DFT results

WC gives orthorhombic Co4Pd3Ni [Amm2] (-3% isotropic strain within the (001) plane) a density of states N(E) averaged over approximately EF ± 0.2 eV of 0.955 states/eV per atom, a spin polarization around the Fermi energy of -70.47 % and a largest on-site spin moment of 1.808 Bohr magnetons.